Crystal; Symmetry; Method; Formation energy [eV/atom]
VMoS3Se; P3m1, No. 156; LDA; -1.07
Al3As2Sb; P3m1, No. 156; SevenNet-l3i5 (machine-learned potential); -0.36
PtPdNi2Ge4; Pm, No. 6; SevenNet-0 (machine-learned potential); -0.40
HfVSi2; Pmn21, No. 31; LDA; -0.65